DFT results

Zr$_4$Zn$_3$Al (space group P4/mmm), neutral Al antisite on the Zn site (site 1 of 2), supercell size: 32 atoms, reference: pure elements / DFT-PBEsol / defect formation enthalpy ΔH$_f$: -0.4 eV
K$_2$YBiS$_4$ (space group P2/m), neutral vacant K site (site 1 of 2), supercell size: 32 atoms, reference: pure elements / hybrid DFT (HSE06) (remark: doubtful: it includes the strain energy of another functional's geometry) / defect formation enthalpy ΔH$_f$: 3.5 eV